First-principles data

GGA-PBE run on (110) Fe2PtNi surface (Pmmm, No. 47), 8.5 Å slab (remark: doubtful: it includes the strain energy of another functional's geometry) finished: surface energy = 2.08 J/m2
SevenNet-0 (machine-learned potential) run on (001) CrB-type HfNi surface, 8.1 Å slab finished: surface energy = 1.83 J/m2